Computed values

Task: estimate the rev-vdW-DF2 result for Al(CH3)3 on the (321) surface of molybdenum precovered with 7.2 CH3 species per nm² (slab cell with a surface area of 1.11 nm²) (remark: this method missed its lab check on clean surfaces; it may split as it lands; the search may have missed a lower arrangement of the layer).
Answer: energy of adsorption (negative = exothermic) -0.61 eV

Q: What does harmonic transition-state theory on RPBE//rev-vdW-DF2 give for the reaction RhO(EtCp)* → RhO* + (EtCp)* on Rh(100) (remark: a bond is so stretched that an adsorbate may be little more than its pieces; further bonds break past the saddle)?
A: The log10(k_f/s⁻¹) at 200 °C is 6.0, the log10(k_f/s⁻¹) at 300 °C is 7.1 and the log10(k_f/s⁻¹) at 400 °C is 7.9.

Task: estimate the r2SCAN+rVV10 result for the etch step (*Ge)2(*SiH)Ge• + Cl2(g) → (*Ge)2(*SiH)GeCl + Cl(g) (the dangling bond taking Cl from Cl2) on (2×1)-reconstructed Si0.5Ge0.5(100) surface with each dimer atom terminated by one hydrogen atom (A_cell = 1.22 nm²) (remark: not checked against measurements; one random arrangement of the alloy; other bonds change too; without the halogen atom's spin-orbit coupling).
Answer: ΣE(isolated products) − ΣE(isolated reactants) -1.23 eV and reaction energy before product desorption (relative to isolated reactants) -2.89 eV

Q: What does r2SCAN+rVV10 give for SiMe3(NMe2) adsorbed on β-Si3N4(0001) with 6.0 Cl and 6.0 NH per nm² (not dissociated, surface concentration 0.67E14 cm-2)?
A: The deformation energy of the surface is 0.00 eV, the distortion energy of the adsorbate, E_dist,ads is 0.01 eV, the adsorbate-surface interaction energy E_int at the adsorbed geometry is -0.42 eV and the E_c^nl contribution to E_ads is -0.31 eV.

Q: What does r2SCAN give for In2O3:I (Ia-3, [I] = 4.8×10²⁰ cm⁻³, 1.04% of O sites) (periodically repeated neutral dopants, lattice constants fixed at the undoped r2SCAN values, no SOC) (remark: the same calculation in HSE06 missed its lab check)?
A: The increase in the optical gap ΔE_g,opt (undoped host, rigid bands, equal electron density) is 0.854 eV, the electron effective mass from the plasma frequency (undoped host, rigid bands, same n) is 0.329 m_e and the unscreened Drude plasma frequency of the pure host with equivalent rigid-band electron doping is 1.41 eV.

Task: estimate the r2SCAN+rVV10 result for the etch step *Ga + *OH + HCl(g) + H2O(g) → *Ga-Cl + H2O(g) + H2O(g) (HCl turning OH into H2O, with H2O as the proton's relay) on hydroxylated β-Ga2O3(010) with 5.8 μ1-OH and 5.8 μ-OH per nm² (A_cell = 1.37 nm²) (remark: not checked against measurements).
Answer: co-adsorption energy of the two reactant molecules (negative if bound) -1.36 eV, ΣE(isolated products) − ΣE(isolated reactants) 0.01 eV, reaction energy E_rxn (separated reactants to separated products, best of the sites sampled) -0.61 eV and reaction energy before product desorption (relative to isolated reactants) -2.08 eV

Q: What does BEEF-vdW on rev-vdW-DF2 geometries give for an ordered monolayer of the carboxylic acid C3H6O2 (R-COOH → RCOO* + ½ H2, R = ethyl) on bare (111)-oriented silver surface (areal density 5.56 nm⁻², 2-molecule supercell) (remark: not checked against measurements)?
A: The ΔE_rxn per molecule (vs uncoated surface + gas, negative if favourable) is -0.09 eV and the work function of the bare surface is 4.65 eV.

Q: What does r2SCAN give for a vacancy of Cd next to interstitial H in zinc-blende CdTe (F-43m) (charge -1, C3v symmetry)?
A: The H-Te bond distance at the defect in the 64-site cell with one k-point is 1.665 Å and the net spin magnetic moment is 0 μ_B.

Q: What does HSE06-D3(BJ)//r2SCAN+rVV10 give for the etch step (*Si)2(*SiH)Si• + C2F6(g) → (*Si)2(*SiH)SiF + CF3(CF2)(g) (the dangling bond taking F from C2F6) on H-terminated Si(100)-(2×1) (one H per dimer atom) (A_cell = 1.18 nm²) (remark: not checked against measurements)?
A: The E_ads = E(surface + reactant) − E(surface) − E(reactant) is -0.20 eV, the ΣE(isolated products) − ΣE(isolated reactants) is -0.37 eV, the reaction energy before product desorption (relative to isolated reactants) is -0.56 eV and the E_des of the gaseous product is 0.19 eV.

Q: What does rev-vdW-DF2//r2SCAN+rVV10 give for the reaction Hf* + F* + Zn(C2H5)2(g) → Hf(C2H5)* + ZnF(C2H5)(g) at a top Hf atom (originally bonded to 6 F) on (-111)-oriented HfF4 surface (1.78 nm² slab cell) (remark: not checked against measurements)?
A: The ΔE_rxn for the ligand-uptake step is 1.08 eV.

Task: estimate the r2SCAN result for an O atom (bonded to 3 In; 3.61 Å from the defect) at an O vacancy (charge +2; the missing O was bonded to 2 In and 1 Ga; nearest metals Ga at 1.3 Å, In at 2.4 Å, In at 2.5 Å, Zn at 2.9 Å and In at 3.3 Å) in amorphous In-Ga-Zn-O (In:Ga:Zn = 10:1:1) (remark: not checked against measurements; a learned potential made the glass; includes a lasting rearrangement of the glass; without the cell's charged background, about 0.2 eV higher per unit of positive charge; with the core hole its sign may differ).
Answer: ΔE_B(O 1s, initial state) with respect to the pristine-film O average -0.39 eV and change in the atom's initial-state O 1s binding energy on introducing the defect -0.18 eV

Task: estimate the r2SCAN result for a Zn atom (bonded to 4 O; 3.51 Å from the defect) at an O vacancy holding one H (charge -1; as H on metal; the missing O was bonded to 3 In; nearest metals In at 1.7 Å, In at 1.9 Å, In at 2.2 Å, In at 3.3 Å and In at 3.7 Å) in amorphous In-Zn mixed oxide with a molar In-to-Zn ratio of 2:1 (remark: such values missed their lab check; a learned potential made the glass; it may ionize in a larger cell; metals trap two of the electrons, and in HSE06 such forms are almost never as stable as charge +1).
Answer: zinc-67 quadrupolar coupling C_Q 19.2 MHz and quadrupolar asymmetry 0.73

Task: estimate the PBEsol on HSE06 geometries result for Ga on Zr's site next to Nb on Zr's site in monoclinic ZrO2 (P21/c) (charge +1, spin 1/2, about C1 symmetry, nucleus: Nb with 7 O at 1.93 to 2.31 Å, part of the defect, 4.1 Å from the atom with the most spin) (remark: not checked against measurements; a lower, rearranged state exists).
Answer: nuclear quadrupole coupling constant for niobium-93 -85.9 MHz

Task: estimate the ωB97M-V/C-PCM//B3LYP-D4 result for the Ga(OH)2(H2O)-PH2 + HO2⁻ reaction in aqueous solution (Ga–P bond oxidation, GaP cluster model) (3 additional explicit water molecules, 1 M etchant, stepwise oxidation) (remark: this method missed its lab check; the change with temperature is unreliable; probably too high, as this functional overestimates saddles with a long O-O bond; the metal has fewer neighbors than in many solids, so may react far more easily than its film; the metal may hold too few waters; ωB97M-V's barriers on metals are below measured ones).
Answer: log₁₀(k_TST/s⁻¹) per bond (80 °C, [etchant] = 1 M) -5.0

Task: estimate the r2SCAN result for interstitial molecular O2 in amorphous gallium zinc oxide (Ga:Zn = 1:1) (charge -1, as a superoxide ion, with O bonded to Zn at 2.09 Å, Zn at 2.09 Å, and O bonded to Zn at 2.09 Å) (remark: a learned potential made the glass).
Answer: O–O bond length 1.326 Å, highest harmonic frequency from a partial Hessian of the defect atoms only 1174 1/cm and mean QTAIM charge of those O atoms -0.41 e

Task: estimate the DD-PBE0 on HSE06 geometries result for interstitial O adjacent to a Ga-on-In substitution (O_i–Ga_In) in bixbyite diindium trioxide (charge +1, spin 1/2, on the In site with 6 O at a mean 2.19 Å, about C1 symmetry, nucleus: O with 1 O at 1.32 Å, 1 Ga at 2.01 Å and 1 In at 2.43 Å, part of the defect and with the most spin).
Answer: ¹⁷O isotropic hyperfine coupling constant -47.2 MHz, A_dip(¹⁷O) (A∥ = A_iso + 2A_dip) -99.1 MHz, ¹⁷O C_Q 14.4 MHz and integrated spin magnetization in the atom's Voronoi volume 0.559 electrons

Task: estimate the DD-RSH-CAM result for a B-on-P substitution (B_P) in tetragonal ordered In0.5Al0.5P (P-4m2).
Answer: shortest B–Al bond length, q = 0 2.14 Å, Δr(B) from the lattice site, q = 0 0.23 Å, shortest B–Al bond length, q = -1 2.12 Å, Δr(B) from the lattice site, q = -1 0.12 Å, shortest B–Al bond length, q = -2 2.09 Å and Δr(B) from the lattice site, q = -2 0.03 Å

Q: What does PBEsol on HSE06 geometries give for a F interstitial adjacent to a S-on-O substitution (F_i–S_O) in monoclinic hafnium(IV) oxide (P2_1/c) (charge 0, spin 1/2, on the O site with 3 Hf at a mean 2.08 Å, about C1 symmetry, nucleus: O with 3 Hf at 2.06 to 2.12 Å, 2.48 Å from the atom with the most spin) (remark: this charge is never the stable one)?
A: The ¹⁷O isotropic hyperfine coupling constant is -24.7 MHz, the A_dip(¹⁷O) (A∥ = A_iso + 2A_dip) is -17.9 MHz, the ¹⁷O C_Q is -1.21 MHz and the integrated spin magnetization in the atom's Voronoi volume is 0.116 electrons.

Q: What does HSE06 on r2SCAN geometries give for an In atom (bonded to 5 O; 3.95 Å from the defect) at an O vacancy holding two H (charge 0; as two H on metals; the missing O was bonded to 1 In, 1 Ga and 1 Zn; nearest metals Ga at 1.7 Å, Zn at 2.1 Å, In at 2.2 Å, Zn at 3.4 Å and Ga at 3.5 Å) in amorphous In-Ga-Zn oxide (In:Ga:Zn = 2:1:2) (remark: such values missed their lab check, which had only other elements; a learned potential made the glass)?
A: The indium-115 quadrupolar coupling C_Q is 318 MHz.

Task: estimate the HSE06 result for a Cr-on-Si substitution (Cr_Si) in sinoite (disilicon dinitride oxide) (charge -1, spin 3/2, about C1 symmetry, nucleus: Si with 1 O at 1.62 Å and 3 N at 1.66 to 1.74 Å, 3.02 Å from the atom with the most spin).
Answer: integrated spin magnetization in the atom's Voronoi volume 0.011 electrons, site-projected net spin of s character (PAW sphere) 0.002 electrons, p-orbital spin population in the atom's PAW sphere 0.004 electrons and d contribution to the site's PAW-sphere spin magnetisation 0.003 electrons

Q: What does binary-encounter-Bethe (BEB) theory on G0W0 levels//ωB97X-D3(BJ) give for gaseous Si(CH2SiMe3)F3 (name: trifluoro(trimethylsilylmethyl)silane) (remark: this method missed its lab check)?
A: The peak electron-impact TICS is 20.5 Å².

Task: estimate the LDA result for a parallel MgCl2 on PtS2 bilayer at the 50% point between AbC AbC and AbC BcA stacking (stacking sequence read from the bottom up, capital letters denote anions, lattice-matched by strain) (remark: not checked against measurements).
Answer: E − E(AbC AbC) 12.33 meV per unit cell, vertical distance between the nearest atomic planes of adjacent layers 3.084 Å and electrostatic potential jump from the vacuum below to the vacuum above 178.7 mV

Task: estimate the PBE0-D3(BJ)//ωB97X-D3(BJ) result for the reactant complex of the gas-phase silylation MoI4 + SiH2Cl2 → Mo(SiHCl2)I3 + HI (triplet) (remark: not checked against measurements).
Answer: enthalpy minus the summed enthalpies of the isolated reactants, all at 298 K -12.5 kJ/mol

Task: estimate the G0W0@ωB97X-D3(BJ)//ωB97X-D3(BJ) result for gaseous Mn(iPr-amd)2 (name: bis(N,N'-diisopropylacetamidinato)manganese) (remark: not checked against measurements).
Answer: negative of the energy of occupied level 1 relative to vacuum, counted from the highest, degenerate levels grouped 7.1 eV, negative of the energy of occupied level 2 relative to vacuum, counted from the highest, degenerate levels grouped 7.2 eV, negative of the energy of occupied level 3 relative to vacuum, counted from the highest, degenerate levels grouped 7.4 eV, negative of the energy of occupied level 4 relative to vacuum, counted from the highest, degenerate levels grouped 7.9 eV, negative of the energy of occupied level 5 relative to vacuum, counted from the highest, degenerate levels grouped 8.8 eV and negative of the energy of occupied level 6 relative to vacuum, counted from the highest, degenerate levels grouped 9.2 eV

Q: What does HISS give for a Mo-on-Ga substitution (Mo_Ga) in GaAs (gallium monoarsenide) (net magnetization 2 μB (q = +1), 1 μB (q = 0)) (remark: the spin is unsure; such barriers missed their lab check, and real ones can be far lower)?
A: The height of the crossing point above the initial-state minimum in the configuration coordinate diagram, electron capture at q = +1 is 1.55 eV, the electron capture barrier from Marcus theory (initial charge state +1) is 1.69 eV and the activation barrier for capture of a hole at charge 0, Marcus model is 2.20 eV.

Task: estimate the r2SCAN+rVV10 on rev-vdW-DF2 geometries result for an ordered monolayer of the phosphonic acid C6H7O3P (R-PO(OH)2 → RPO3H* + ½ H2, R = phenyl) on bare (111)-oriented palladium surface (areal density 3.81 nm⁻², 2-molecule supercell) (remark: this kind of calculation missed its lab check; r2SCAN+rVV10's magnetism here may be an artefact; such changes were mostly too negative).
Answer: work function change upon coating -1.24 eV

Q: What does r2SCAN with a full core hole give for an O atom (neighbours Ga at 1.82 Å (which has 3 O), Ga at 1.89 Å (5 O), In at 2.10 Å (6 O); 2.7 Å from the defect) at an O vacancy (charge 0; the missing O was bonded to 3 Ga; nearest metals Ga at 1.4 Å, Ga at 1.6 Å, Ga at 2.3 Å, In at 3.2 Å and In at 3.7 Å) in amorphous In-Ga oxide (In:Ga = 1:2) (1 eV broadening, energy scale calibrated to ZnO's measured peak) (remark: such values missed their lab check; a learned potential made the glass; includes a lasting rearrangement of the glass)?
A: The O K-edge XANES onset energy at σ = 0.25 Mb is 532.20 eV, the spectral centroid E_c of the oxygen K-edge absorption in the range 528 to 548 eV is 539.06 eV, the E_peak (O K-edge XAS, peak 1 of 4) is 533.9 eV, the O K-edge XAS peak position (peak 2 of 4) is 537.1 eV, the energy of the 3rd of 4 peaks in the O K-edge XAS spectrum is 539.1 eV and the O K-edge XAS peak position (4th of 4 peaks) is 543.1 eV.

Q: What does RPBE//r2SCAN+rVV10 give for a neutral Ga atom on Si's site in clean Si(001)-2x1 with its in-plane lattice constant changed by +3.0% (in-plane supercell area 2.51 nm²) (remark: r2SCAN+rVV10 missed its lab check; a bare dimer is flat rather than buckled in some state; a structure isn't fully relaxed; on this stretched face a flat dimer may be lower; the reference has a trapped carrier, so it depends on that one's depth)?
A: The surface-layer segregation energy, referenced to the ninth layer, negative if favourable is -1.29 eV, the E(layer 3, between dimer rows) − E(layer 9) is -0.47 eV, the E_seg(9→4), inter-row site, negative = favourable is -0.31 eV and the energy of the atom in the sixth layer relative to the ninth layer is -0.02 eV.

Task: estimate the HSE06 result for a Hf-on-Al substitution adjacent to a Hf-on-Al substitution (Hf_Al–Hf_Al) in AlN (aluminium nitride) (charge +1, spin 1/2, about Cs symmetry, nucleus: N with 2 Al at 1.85 to 1.87 Å and 2 Hf at 2.05 Å, 2.05 Å from the atom with the most spin).
Answer: isotropic hyperfine parameter A_iso of ¹⁴N 0.82 MHz, axial part b of the ¹⁴N hyperfine interaction (A∥ = a_iso + 2b) 2.55 MHz, e²Qq/h (¹⁴N) 0.92 MHz, η_EFG 0.00, integrated spin magnetization in the atom's Voronoi volume 0.068 electrons and p-orbital spin population in the atom's PAW sphere 0.017 electrons

Task: estimate the r2SCAN result for a Pb-on-Zn substitution (Pb_Zn) in cubic ordered ZnSe0.25S0.75 (P-43m) (ordered alloy).
Answer: Q_Bader(Pb), q = +2 1.22 e, Q_Bader(Pb), q = +1 1.07 e and Q_Bader(Pb), q = 0 0.98 e

Q: What does PBEsol on HSE06 geometries give for a P-on-Si substitution adjacent to a N-on-O substitution (P_Si–N_O) in zircon-type hafnium(IV) silicate (charge +1, spin 1/2, about Cs symmetry, nucleus: Hf with 7 O at 2.11 to 2.42 Å and 1 N at 2.32 Å, 2.32 Å from the atom with the most spin) (remark: the isotropic part lacks core polarization)?
A: The isotropic component of the ¹⁷⁷Hf hyperfine tensor is -12.9 MHz and the dipolar ¹⁷⁷Hf hyperfine coupling constant T (A∥ = a_iso + 2T) is -0.53 MHz.

Task: estimate the r2SCAN result for a S-on-P substitution adjacent to a Mg-on-Ga substitution (S_P–Mg_Ga) in GaP (gallium monophosphide) (global-minimum configuration found for each charge state) (remark: not checked against measurements).
Answer: V_rel (q = 0) 7.2 Å^3, biaxial strain coefficient of the formation energy, (001) plane, tensile strain positive, charge state q = 0 -45 meV/%, rate of change of the formation energy with uniaxial-stress tensile strain along [110], q = 0, lowest value over orientations -25 meV/% and strain derivative of the defect formation energy for uniaxial stress along [110] (tensile strain positive), charge state 0, maximum over defect orientations -19 meV/%